Calculations on UH2O4 (Cmce) (+1% (100) biaxial strain) with r2SCAN (remark: doubtful: two programs disagree under PBEsol) yield a shortest U–X distance (X in the first shell) of 1.785 angstrom and a first-shell U bond distance (max.) of 1.785 angstrom.